monoclinic Ti$_2$MoNiSi$_4$ in Pm
functional: DFT-PBEsol
length of lattice vector a: 4.772 Å
length of lattice vector b: 3.551 Å
c lattice constant: 6.638 Å
D$_{calc}$: 5.417 g/cc
mean NN distance: 2.373 Å
lattice parameter β (conventional cell): 98.78 deg